Calculated properties

SnSiGe2 (#26), point defect Al_Sn (site 2 of 2), 1 out of 8 / HSE06 / calculated widest gap near the Fermi level 0.286 eV / calculated gap between filled and empty levels 0.000 eV
KMgSbCl6 (#149) / PBEsol / electron effective mass 1.22 electron masses
Mg2VIn3S8 (#166), neutral native vanadium interstitial, 28-atom supercell, elemental reference states / WC (remark: doubtful: it includes the strain energy of another functional's geometry) / formation energy 0.61 eV
PtCu2Al (#119), point defect Ge_Al, 1 out of 8 / HSE06 / density of states within about 0.4 eV of the Fermi level 0.276 states/eV per atom
NiCu3 (#123) / r2SCAN+rVV10 / density of states within about 0.2 eV of the Fermi level 0.528 states/eV per atom / mean Fermi velocity 5.377 10⁵ m/s
MgAg2SiS4 (#121) / optB88-vdW / volume 22.2 Å³ per atom
Ba2Au4Ga3Sb (P-4m2), As substituting for Sb, 1 in 4 / r2SCAN / substitution energy 0.10 eV
Ir4Cu (I4/m), (101) surface, 9.6 Å film / HSEsol (remark: doubtful: it includes the strain energy of another functional's geometry) / surface energy 3.31 J/m²
Li2BeGeSe4 (#82) / MACE-MPA-0+D3(BJ) (machine-learned potential) / bulk modulus 46 GPa
Rh3Sn (#69) / PBEsol (remark: doubtful: it relaxed to a cell whose proportions differ from the given one's by over 8%) / elastic constant C33 330.6 GPa / elastic constant C44 113.3 GPa / Poisson's ratio (Hill average) 0.327 / longitudinal speed of sound in a polycrystal 5.451 km/s / transverse speed of sound in a polycrystal 2.767 km/s / elastic Debye temperature 375.4 K
Mg2C3 (magnesium sesquicarbide) (#12), point defect Pb_Mg, x_Pb = 6.25% / HSE12 / calculated widest gap near the Fermi level 2.026 eV / calculated gap between filled and empty levels 2.026 eV
Ir2Si (#225), (111) face, 12.9 Å thick film / r2SCAN+SOC / work function 5.16 eV
Zr5Se2S2 (#12) / AM05 / density of states within about 0.4 eV of the Fermi level 0.629 states/eV per atom
CoPt3 (#166), (11-20) face, 8.2 Å thick film / optB88-vdW / density of states within about 0.2 eV of the Fermi level 1.407 states/eV per atom / spin polarisation near the Fermi level -27.29 % / largest spin moment on one atom 2.103 μB
NaLi3C4N4 (#6) / PET-OMat-S+D3(BJ) (machine-learned potential) / volume 17.6 Å³ per atom
Cd2SiGeP3As (#1) / PBEsol / longitudinal speed of sound in a polycrystal 5.151 km/s / transverse speed of sound in a polycrystal 2.804 km/s / elastic Debye temperature 331.3 K